crystal	symmetry	case	theory	remark	highest Γ-point phonon frequency [1/cm]
Bi<sub>2</sub>O<sub>2</sub>S	No. 164	+2% biaxial strain in (0001), no Poisson relaxation	PET-OMat-S (machine-learned potential)	without LO-TO splitting	373
SrGe<sub>2</sub>Se<sub>3</sub>	No. 164	-	LDA	without LO-TO splitting	196
Ga<sub>4</sub>CdZnO<sub>8</sub>	No. 12	+2.4% [001]/[010] shear strain	r2SCAN	without LO-TO splitting	701
AlGa<sub>2</sub>PSb<sub>2</sub>	No. 44	-	WC	without LO-TO splitting	389